HfZr2Rh3 (Immm), (010) surface, 8.7 Å film by PET-OMAD-S (machine-learned potential) -> γ_surf 1.96 J m-2
HfTa4Nb2C7 (C2/m), neutral Ta vacancy (site 2 of 2), 28-atom cell, from the pure elements by HSE06 (remark: doubtful: it includes the strain energy of another functional's geometry) -> formation enthalpy 5.02 eV
Ni3Al (Pmmn), (100) surface, 6.1 Å film by HSE12s -> work function Φ 4.86 eV
CaLa4N4 (I4/m) by PET-OMat-S (machine-learned potential) -> atomic volume 20.5 Å3/atom
Cr3Si-type Nb3Si, Sb replacing Nb (SbNb), 1 out of 24 by r²SCAN -> lattice parameter along the a axis 5.119 Å, average of the 14 shortest interatomic distances from the doping site 3.047 Å, per-atom volume change ΔV/V0 1.223 %
Cu2RuTi3 (P4/mmm, No. 123), neutral Ru vacancy defect (VRu), 24-atom supercell, elemental reference states by r²SCAN -> formation enthalpy 2.95 eV
Ag3O (P-31m) by r²SCAN+D4 -> average DOS within approximately ±0.4 eV of the Fermi level 0.163 states/eV per atom
AlWTi2 (Fm-3m, No. 225) by sX-LDA (remark: doubtful: the average over energy may be far from the value at the Fermi level itself, and can even change the other way) -> average DOS within approximately ±0.4 eV of the Fermi level 0.525 states/eV per atom
CaVAs2O8 (C2/m), (100) surface, 12.0 Å film by r²SCAN -> net magnetic moment μ 0.03 μ_B/atom
Sb6S4Te5, neutral Te-on-S antisite (site 1 of 4) in a sheet, 30-atom cell by HSE06 (remark: doubtful) -> ionization potential (IP) 5.20 eV
Hf2TaSSe5, sheet by PBEsol (remark: doubtful) -> work function Φ 4.93 eV
AgY2Mg(110) surface (P4/mmm, No. 123), 13.0 Å thick layer by HISS -> theoretical E_gap 0.00 eV
CdGeO3 perovskite (Pnma), (001) surface, 10.5 Å film by LDA -> ionization potential (IP) 6.84 eV
Ga2Ti2Y(100) surface (I4/mmm, No. 139), 6.0 Å thick layer by PBEsol+DMFT -> largest paramagnetic-state d-shell local moment at long times 0.956 Bohr magnetons, maximum instantaneous local moment of a d shell 1.875 Bohr magnetons, quasiparticle mass enhancement factor m*/mb 1.531
Ni5Ir3 (Cmmm, No. 65), neutral Ni vacancy defect (VNi) (site 2 of 3), cell size N_atoms = 32 by r²SCAN -> average DOS within approximately ±0.4 eV of the Fermi level 1.420 states/eV per atom
Sc7ZrSi (Fmm2, No. 42) by optB88-vdW (remark: doubtful: it includes the strain energy of another functional's geometry) -> Sc8Si–Zr8Si mixing energy (I4/mmm endmembers as reference) -1.138 meV per atom
beryllia (BeO) (P6_3/m, No. 176), (0001) surface plane, 8.3 Å thick layer by PBEsol -> electron affinity χ 1.57 eV; vs lab value: BeO (P63mc): electron affinity = 1.5 eV
NiPd2Sc3 (P-3m1, No. 164) by r²SCAN -> atomic volume 17.2 Å3/atom
enargite-type Cu3SbS4 by LDA -> average DOS within approximately ±0.4 eV of the Fermi level 0.269 states/eV per atom
IrV5 (Cmmm, No. 65) by HSEsol -> theoretical E_gap 0.00 eV
GaIn2NaF6 (Fm-3m, No. 225), Al replacing Ga (AlGa), 1 out of 4 by r²SCAN -> lattice parameter along the a axis 8.373 Å, average of the 6 shortest interatomic distances from the doping site 1.827 Å, per-atom volume change ΔV/V0 -0.817 %
BiSc5(010) surface (Cmmm, No. 65), 20.9 Å thick layer by HSE06 -> work function Φ 3.61 eV
Sn4HfS9Se (Cm, No. 8), two-dimensional (2D) nanosheet, 1 ML by r²SCAN+D3(BJ)-ATM -> electron band mass 0.83 m_0
Zn3Zr3N (Fd-3m, No. 227), Sb replacing Zn (SbZn) (12-fold site), 1 out of 12 by PBEsol -> average DOS within approximately ±0.4 eV of the Fermi level 0.620 states/eV per atom